{"compound": "CHF3 adsorbed on Si(110), with one H on each top Si atom", "system": "coverage 0.80 per nm², intact", "method": "r²SCAN+rVV10", "shortest adsorbate-surface H···H contact (non-bonded) [Å]": 2.51, "largest change in carbon-fluorine bond length on adsorption [Å]": 0.002, "largest change in carbon-hydrogen bond length on adsorption [Å]": 0.001}
{"compound": "amorphous 2:1:2 indium-gallium-zinc oxide", "system": "Ga atom (bonded to 5 O; 4.00 Å from the defect) at an O vacancy (charge 0; the missing O was bonded to 2 In and 2 Zn; nearest metals Zn at 1.6 Å, Zn at 1.7 Å, In at 1.9 Å, In at 2.6 Å and Ga at 3.4 Å)", "method": "HSE06 on r²SCAN geometries", "remark": "such values missed their lab check; a learned potential made the glass; the sign means little, as η is near 1", "⁷¹Ga quadrupolar coupling constant C_Q [MHz]": -9.2}
{"compound": "amorphous InGaZnO4", "system": "nearest metal to an H on metal at an O vacancy holding one H (charge -1; with two electrons trapped on metals)", "method": "r²SCAN ΔSCF", "remark": "not checked against measurements; a learned potential made the glass; without the cell's charged background, about 0.2 eV higher per unit of positive charge; some sites may ionize in a larger cell; some sites include a lasting rearrangement of the glass; most sites are probably less stable than at charge +1", "mean Zn 2p core-level binding-energy shift over 15 Zn sites (relative to the Zn mean in the defect-free film) [eV]": 0.14, "Zn 2p BE shift vs. the defect-free film's Zn mean (lowest of 15 Zn sites) [eV]": -0.12, "Zn 2p BE shift vs. the defect-free film's Zn mean (highest of 15 sites occupied by Zn) [eV]": 0.53, "ΔE_B(Zn 2p) averaged over the 12 sites with a first coordination shell of 3 O and 1 H, measured from the mean Zn value in the film without defects [eV]": 0.15, "ΔE_B(Zn 2p) averaged over the 3 sites with a first coordination shell of 4 O and 1 H, measured from the mean Zn value in the film without defects [eV]": 0.09}
{"compound": "β-Si3N4", "space_group": "P63/m", "system": "interstitial Ag", "method": "r2SCAN meta-GGA", "nearest-neighbour Ag–N distance, charge state +1 [Å]": 2.39, "nearest-neighbour Ag–Si distance, charge state -1 [Å]": 2.61, "nearest-neighbour Ag–N distance, charge state -3 [Å]": 2.57}